Computed values

hexagonal K₂Na₇Lu₃Si₆O₂₁ (P6₃/m) / a learned potential, quasi-harmonic to first order, on a structure that the potential relaxed and DFT didn't / thermal expansion coefficient along the c axis at room temperature from a machine-learned potential 7.9 10⁻⁶/K
orthorhombic Y₂Ni₂Sn (Immm) / a learned potential, quasi-harmonic to first order, on a structure that the potential relaxed and DFT didn't / thermal expansion coefficient along the c axis at room temperature from a machine-learned potential 12.0 10⁻⁶/K
rhombohedral perovskite praseodymium aluminate / a learned potential, quasi-harmonic to first order, on a structure that the potential relaxed and DFT didn't / thermal expansion coefficient along the c axis at room temperature from a machine-learned potential 12.2 10⁻⁶/K
orthorhombic CsLa₂CuSe₄ (Cmcm) / a learned potential, quasi-harmonic to first order, on a structure that the potential relaxed and DFT didn't / thermal expansion coefficient along the c axis at room temperature from a machine-learned potential 17.3 10⁻⁶/K
LuYCo4 (F-43m) / a learned potential, quasi-harmonic to first order, on a structure that the potential relaxed and DFT didn't / thermal expansion coefficient along the c axis at room temperature from a machine-learned potential 12.3 10⁻⁶/K
cubic TaOsSb (F4̄3m) / a learned potential, quasi-harmonic to first order, on a structure that the potential relaxed and DFT didn't / thermal expansion coefficient along the c axis at room temperature from a machine-learned potential 5.1 10⁻⁶/K
trigonal YZn₄Al₄P₈ (P3̄m1) / a learned potential, quasi-harmonic to first order, on a structure that the potential relaxed and DFT didn't / thermal expansion coefficient along the c axis at room temperature from a machine-learned potential 10.5 10⁻⁶/K
Ir3ZnGa2 (P4/mmm) / a learned potential, quasi-harmonic to first order, on a structure that the potential relaxed and DFT didn't / thermal expansion coefficient along the c axis at room temperature from a machine-learned potential 9.3 10⁻⁶/K
trigonal Li₂Mg₄Hf₉N₁₄ (P3̄m1) / a learned potential, quasi-harmonic to first order, on a structure that the potential relaxed and DFT didn't / thermal expansion coefficient along the c axis at room temperature from a machine-learned potential 9.6 10⁻⁶/K
rhombohedral LuCo₆Ni₆B₆ (R3̄m) / a learned potential, quasi-harmonic to first order, on a structure that the potential relaxed and DFT didn't / thermal expansion coefficient along the c axis at room temperature from a machine-learned potential 5.3 10⁻⁶/K
orthorhombic Pt₂AlTaO₈ (Immm) / a learned potential, quasi-harmonic to first order, on a structure that the potential relaxed and DFT didn't / thermal expansion coefficient along the c axis at room temperature from a machine-learned potential 3.9 10⁻⁶/K
cubic La₂MgRu (Fm3̄m) / a learned potential, quasi-harmonic to first order, on a structure that the potential relaxed and DFT didn't / thermal expansion coefficient along the c axis at room temperature from a machine-learned potential 9.4 10⁻⁶/K
tetragonal HfCu₂Si₂ (I4/mmm) / PET-OMAD, quasi-harmonic to first order, on a structure that the potential relaxed and DFT didn't / thermal expansion coefficient along the c axis at room temperature from a machine-learned potential 14.7 10⁻⁶/K
LiCo2CrO4 (Cmmm) / a learned potential, quasi-harmonic to first order, on a structure that the potential relaxed and DFT didn't / thermal expansion coefficient along the c axis at room temperature from a machine-learned potential 10.1 10⁻⁶/K